Computed values

At the r2SCAN on r2SCAN+rVV10 geometries level, an O atom (in C9H17N2O3Zr; bonded to C and O; accepting an H bond from O) of the adsorbed product of the step O-Zr(C5H5)(NMe2)2* + O3 → O-Zr(C5H5)(NMe2)(NMeCH2-OOOH)* (earlier: ZrCp(NMe2)3 binds at O-H and loses NMe2 as HNMe2) on OH-terminated α-cristobalite SiO2(101) bearing 4.9 single Si–OH groups per square nanometer (0.61 nm⁻² coverage) (remark: the product may have lower forms) shows an initial-state Bader charge of O (no core hole) of -0.59 e.